DFT results

crystal	space group	case	functional	remark	result	expt.
iridium	Fm-3m, #225	crystal surface cut parallel to the (5 3 -1) plane, unreconstructed (110) vicinal	LDA on rescaled PBEsol geometries	not checked against measurements	vacuum work function 5.4 eV	-
elemental ruthenium	P6_3/mmc, #194	(0001) cleavage through a layer of substitutional Ir on Ru sites, Γ_Ir = 3.95 nm⁻² (1 per 4 primitive 2D cells), cell charge q = 0, cut between atomic planes spaced by 2.13 Å, post-cleavage state with Ir on the geometry-optimized surface	DFT-r2SCAN	-	vacuum work function (of the face with Ir) 5.1 eV	-
titanium(III) nitride	Fm-3m, #225	(100) cleavage through a layer of substitutional Mn on Ti sites, 1 Mn per 4 primitive 2D cells (2.79 nm⁻²), neutral cell, 2.12 Å interlayer gap at the cut, mixed Ti/N termination on both sides, Mn at the relaxed free surface after fracture	DFT-r2SCAN	-	vacuum work function (of the face with Mn) 2.9 eV	-
cobalt metal(30-31) slab	P6_3/mmc, #194	non-reconstructed, misoriented from (10-10), terraces capped by a narrowly spaced plane pair, second most energetically favorable edge termination at the PBEsol level, its lowest-coordination site being Co with 6 nearest neighbors	DFT-PBEsol	not checked against measurements	vacuum work function 4.5 eV	Co (hcp, P63/mmc): work function = 5 eV
platinum(223) slab	Fm-3m, #225	unreconstructed (111) vicinal	LDA on rescaled PBEsol geometries	not checked against measurements	vacuum work function 6.0 eV	Pt (fcc, Fm-3m): work function = 5.65 eV (polycrystal)